Simulation summary

## Hf2GaN in R-3m
MACE-MPA-0 (machine-learned potential) results
G_H: 60.73 GPa
VRH-averaged elastic modulus E: 159.6 GPa
elastic stiffness constant C11: 229.9 GPa
elastic stiffness constant C12: 85.32 GPa
elastic stiffness constant C13: 109.6 GPa
elastic stiffness constant C33: 221.3 GPa

## monoclinic Bi₂YS₄Cl in C2/m, under 1 GPa pressure
PBEsol results
mean atomic volume: 23 Å³/atom

## RbRaF6 in P-3
r2SCAN+SOC results
formation enthalpy: -2.2 eV/atom

## trigonal InYAl₂N₄ in P3m1, (0001) in-plane biaxial strain of +1.5%
AK13 results
calculated minimum direct energy gap: 2.252 eV